formula	space group	system	functional	magnetization M [Bohr magnetons per atom]
LiMnSbO	Pmma	on the lattice of LiMnAsO	DFT-r2SCAN	0.00